| Crystal | Space group | System | Method | Remark | Result |
|---|---|---|---|---|---|
| tetragonal Al$_2$GaBN$_4$ | I$\bar{4}$ | - | DFT (PBEsol) | - | B$_0$ 230 GPa |
| cubic Sn$_4$Ni$_4$Ca$_3$ | I$\bar{4}$3m | neutral calcium-on-tin antisite defect (CaSn), 33-atom host supercell, chemical potentials taken from the elemental phases | vdW-DF-C09 | doubtful: it includes the strain energy of another functional's geometry | ΔE$_f$ 1.30 eV |
| monoclinic AsP | P2$_1$/m | two-dimensional structure, 2-layer slab | r2SCAN+D3(BJ) | - | mean nearest-neighbour (NN) spacing 2.320 angstrom; vertical height h between the lowest and highest atoms 6.112 angstrom; average interlayer distance d 4.670 angstrom |
| tetragonal Sn$_2$Ba$_3$ | P4$_3$2$_1$2 | - | r2SCAN meta-GGA | - | calculated bandgap energy 0.68 eV |
| trigonal Pb$_2$CaTe$_3$ | P$\bar{3}$m1 | - | r2SCAN meta-GGA | - | ΔH$_f$ -0.97 eV/atom |
| trigonal CoMgK$_2$H$_6$ | P$\bar{3}$ | - | HSEsol | - | mean density of states in a window of roughly ±0.4 eV centred on E$_F$ 0.238 states/eV per atom |
| tetragonal Hg$_5$Cd$_2$Te$_7$ | I$\bar{4}$m2 | zinc at the mercury position (ZnHg) (site 1 of 3), substitution level 1/10 | GAM | doubtful: it includes the strain energy of another functional's geometry | substitutional energy -0.49 eV |
| LaRhP | I41md | - | HSE06 hybrid DFT | - | mean density of states in a window of roughly ±0.4 eV centred on E$_F$ 0.423 states/eV per atom |
| rhombohedral Sn$_2$Zn$_2$LaMg$_2$ | R$\bar{3}$m | (11$\bar{2}$0)-oriented surface, film thickness 11.7 Å | r2SCAN meta-GGA | - | mean nearest-neighbour (NN) spacing 2.836 angstrom; slab thickness d between the centres of the outermost atoms 9.928 angstrom; min. internuclear distance 2.642 angstrom |
| tetragonal GaMnGe | I4/mmm | (100)-oriented surface, film thickness 7.8 Å | DFT-LDA | - | calculated bandgap energy 0.00 eV |
| vacancy-ordered double perovskite K2TiCl6 (111) surface | - | film thickness 16.9 Å | HSE06 hybrid DFT | - | mean nearest-neighbour (NN) spacing 2.574 angstrom; slab thickness d between the centres of the outermost atoms 14.22 angstrom; min. internuclear distance 2.314 angstrom |
| orthorhombic CoRu$_3$NbTi$_3$ | Amm2 | - | DFT (PBEsol) | - | mean density of states in a window of roughly ±0.4 eV centred on E$_F$ 0.657 states/eV per atom; spin polarisation of the electronic states near the Fermi level 15.68 %; highest spin magnetic moment among all atomic sites 1.169 μ_B |
| rhombohedral Al$_3$Cu$_4$ | R3m | (11$\bar{2}$0)-oriented surface, film thickness 6.8 Å | r2SCAN meta-GGA | - | mean nearest-neighbour (NN) spacing 2.461 angstrom; slab thickness d between the centres of the outermost atoms 5.740 angstrom; min. internuclear distance 2.376 angstrom |
| Ca2AlSi | Amm2 | (010) surface, 11.1 Å film | r2SCAN meta-GGA | - | mean density of states in a window of roughly ±0.2 eV centred on E$_F$ 0.390 states/eV per atom |
| CuHf2Bi3 | P-4m2 | Hg substituting for Cu, 1 in 4 | r2SCAN+SOC | doubtful: it includes the strain energy of another functional's geometry | substitutional energy -0.30 eV |
| VMo4GeSi2 | I4/mcm | - | DFT (PBEsol) | - | elastic constant C$_{33}$ 401.7 GPa; elastic constant C$_{44}$ 116.7 GPa; ν$_{VRH}$ 0.281; longitudinal acoustic velocity (polycrystalline average) 6.962 km s⁻¹; S-wave velocity of the polycrystalline material 3.840 km s⁻¹; Debye temperature from elastic constants 528.5 K |
| Mn3N2 | - | (101) film, about 11 Å thick, with Co for the outermost Mn | HSE03 | - | calculated bandgap energy 0.00 eV |
| NbWSe3Te | P3m1 | Sb substituting for Te (site 2 of 2), 1 in 6 | optB88-vdW | doubtful: it includes the strain energy of another functional's geometry | substitutional energy 1.14 eV |
| Co2Pt2Ni3 | Cm | - | PBEsol+DMFT | - | calculated bandgap energy 0.00 eV |
| AgBSe$_2$ | - | two-dimensional structure | HSE06 hybrid DFT | - | calculated maximum gap around the Fermi energy 2.188 eV; calculated energy gap between occupied and unoccupied states 2.188 eV |
| tetragonal BiSn$_4$Te$_5$ | I4/m | (110)-oriented surface, film thickness 7.0 Å | r2SCAN+SOC | doubtful: it includes the strain energy of another functional's geometry | surface energy γ 0.24 J/m2 |
| tetragonal CuPtZr$_4$ | P4/mmm | (110)-oriented surface, film thickness 9.3 Å | HSE06 hybrid DFT | - | mean density of states in a window of roughly ±0.2 eV centred on E$_F$ 0.706 states/eV per atom |
| orthorhombic NiCN$_2$ | Cmcm | phosphorus at the nitrogen position (PN), substitution level 1/16 | vdW-DF-C09 | doubtful: it includes the strain energy of another functional's geometry | substitutional energy 1.88 eV |
| tetragonal Pd$_4$SiP | I4$_1$/amd | (110)-oriented surface, film thickness 4.0 Å | optB88-vdW | doubtful: it includes the strain energy of another functional's geometry | surface energy γ 1.21 J/m2 |